Calculated properties

We ran HSE06 on an O vacancy near the interface of nitrided SiO2 on 4H-SiC(11-20) (5.3 Å into the amorphous SiO2 from interface 1, at a site bonded to 2 Si) (remark: one site in one model) and found that its total spin magnetisation in charge state +1 is 1 μB, its smallest Si-Si interatomic distance across the vacant site (charge state +1) is 4.08 Å and its largest atomic Hirshfeld spin population, on Si, charge state +1 is 0.71 μB.
When the band of the Se-H stretch of SeH bonded to Hf (one mode per cell) at the reacting site after the step O-HfCl3* + H2Se → O-HfCl2(SeH)* + HCl (earlier: HfCl4 binds at O-H and loses Cl as HCl) on α-cristobalite SiO2(101) with 4.9 single silanols per nm² (1.6 nm² cell) is calculated with rev-vdW-DF2 (remark: not checked against measurements; the product may have lower forms), the absolute IR intensity A per cell (E-field perpendicular to the surface) is 3.1 km/mol.
We ran HISS on Al replacing Hf (Al_Hf) in HfZrO4 in Pc, monoclinic (net spin 2 μB at charge +1 and 1 μB at charge 0) (remark: the same atoms are lower as another defect; the host also self-traps holes; such barriers missed their lab check, and real ones can be far lower) and found that its classical activation energy for hole capture at charge 0, from the CC diagram is 0.02 eV and its activation barrier for capture of a hole at charge 0, Marcus model is 0.02 eV.
When the reactant complex of the gas-phase ligand exchange MoCp2Cl2 + Al(CH3)3 → Mo(CH3)Cp2Cl + Al(CH3)2Cl (singlet) is calculated with r2SCAN-D4//ωB97X-D3(BJ) (remark: not checked against measurements; spin-contaminated), the H(298 K) − ΣH(free reactants, 298 K) is -84.7 kJ mol⁻¹.
We ran HISS + one-dimensional multiphonon theory with HSE06 coupling on Y replacing Ti (Y_Ti) in rutile TiO2 in P42/mnm, tetragonal (net spin 1 μB at charge 0 and 0 μB at charge -1) (remark: depends on the cell's size; the host also self-traps holes; from an extrapolated curve; other routes probably dominate; such values missed their lab check badly, and real capture can be far faster) and found that its hole capture cross section by direct multiphonon emission at room temperature for the defect in charge state -1 is 8.1e-15 cm².
When the bimolecular gas-phase exchange Co(CH2CHCH2)(CO)3 + Al(C2H5)3 → Co(C2H5)(CO)3 + Al(CH2CHCH2)(C2H5)2 is calculated with transition-state theory with Eckart tunneling on r2SCAN-D4//ωB97X-D3(BJ) (remark: not checked against measurements; a lower saddle may exist), the log10(k∞/cm³ molecule⁻¹ s⁻¹) at 100 °C is -26.3, the log10(k∞/cm³ molecule⁻¹ s⁻¹) at 200 °C is -24.2, the log10(k∞/cm³ molecule⁻¹ s⁻¹) at 300 °C is -22.8 and the log10(k∞/cm³ molecule⁻¹ s⁻¹) at 400 °C is -21.8.
We ran LAK on r2SCAN geometries on an O atom (bonded to 4 Ga; to 3 Ga without the defect; 3.50 Å from the defect) at an O vacancy holding one H (charge -1; as H on metal; the missing O was bonded to 3 Ga; nearest metals Ga at 1.6 Å, Ga at 1.7 Å, Ga at 2.2 Å, Zn at 3.3 Å and Ga at 3.5 Å) in a-GaZnO (Ga:Zn = 2:1) (remark: such values missed their lab check; a learned potential made the glass; metals trap two of the electrons) and found that its C_Q(¹⁷O) is 3.02 MHz.
When the transition state of nitrogen in-diffusion at the (10-11) surface of ruthenium (the most weakly bound atom of an adsorbed layer of 4.5 N atoms/nm² (3 per cell), with the others left on the surface, between its most stable site on the surface and that up to 2.15 Å deep) is calculated with rev-vdW-DF2, the perpendicular height of nitrogen measured from the outermost atoms of the clean surface is -0.23 Å, the distance from the nitrogen atom to its nearest ruthenium neighbor is 1.84 Å, the distance d_N–N to the nearest neighbouring N of the overlayer is 3.64 Å and the QTAIM charge of N is -0.96 e.
We ran DD-PBE0 on HSE06 geometries on Mo on C's site in C in Fd-3m (charge +1, spin 1/2, about C2v symmetry) and found that its total net spin on carbon atoms is 0.25 electrons and its total net spin on molybdenum atoms is 0.75 electrons.
When the reaction Si-Si + HBr → Si-Br + H-Si of one molecule with one Si-Si bond in silicon (amorphous, hydrogenated, 10 at.% H, cell formula H12Si108) (at one 2.43 Å bond picked for a low transition state, with the attacked Si bonded to 4 Si, and the leaving Si to 4 Si at angles of 94°, 104° and 126° to the bond, in the product) is calculated with r2SCAN+rVV10 (remark: a learned potential made the glass; other bonds change too), the Si(attacked)–Si(leaving) distance is 3.26 Å, the distance from the molecule-derived Br to the attacked Si site is 2.48 Å, the distance of the transferred hydrogen atom from the molecule's bromine atom is 2.75 Å and the distance d(Si–H) between the leaving and transferred atoms is 1.62 Å.
When the complex formed by Si replacing Y and N replacing O (Si_Y–N_O) in cubic Y2O3 (charge 0, C1 symmetry, atom: the defect's N, with 1 Si, 3 Y and 4 O as neighbours) is calculated with r2SCAN, the highest local vibrational mode (LVM) frequency with only this atom allowed to move is 692 cm-1, the Einstein wavenumber along the intermediate principal axis (all other atoms fixed) is 402 cm-1 and the Einstein-oscillator wavenumber ν̃_E for one atom vibrating along its axis of smallest force constant in an otherwise rigid lattice is 394 cm-1.
We ran detailed balance with unit sticking on RPBE//rev-vdW-DF2 on SiI2(ads) on the mixed Mo–Si termination of tetragonal MoSi2(110) (remark: the same calculation in rev-vdW-DF2 missed its lab check on binding energies; some starts fell apart, so it may be short-lived) and found that its common logarithm of the desorption rate coefficient k_des in s⁻¹ at 200 °C is -4.2, its common logarithm of the desorption rate coefficient k_des in s⁻¹ at 300 °C is -0.6 and its common logarithm of the desorption rate coefficient k_des in s⁻¹ at 400 °C is 2.0.
We ran HISS on a Ga vacancy near the interface of a HfO2 layer on a GaN(0001) substrate (1.6 Å into the GaN from interface 2, the N face, (000-1), of GaN against HfO2, at a site bonded to 4 N) (remark: one site in one model; the defect moves or rebonds away from this site; includes a wider rearrangement of the stack; not converged with the cell's size; the same calculation in HSE06 missed its lab check) and found that its effective correlation energy U for defect charge q = +3 is -0.46 eV.
We ran HSE06 on wurtzite GaN with 2.08% of the anions replaced by P (stress-free, Ga48PN47 cell) (remark: the same calculation in r2SCAN+rVV10 missed its lab check) and found that its ordinary component of the high-frequency dielectric tensor, E ⊥ c is 5.19 and its ε∞,∥ is 5.34.
We ran r2SCAN + Kubo-Greenwood on PBEsol geometries on Br randomly substituted for Ta in Ta in Im-3m, cubic (3.0 per 100 lattice sites, atoms at rest, averaged over directions) and found that its electrical resistivity in the T → 0 limit is 23.0 μΩ cm and its concentration-normalised residual resistivity of the defects is 7.7 μΩ cm per % of sites.
We ran r2SCAN on AlP (F-43m) with Zn on 3.12% of the Al sites (7.6×10²⁰ cm⁻³) (periodic array of neutral dopants, at the undoped r2SCAN lattice, no spin-orbit coupling) (remark: the same calculation in HSE06 missed its lab check) and found that its computed energy gap change due to doping, between the band edges of host character is -0.054 eV.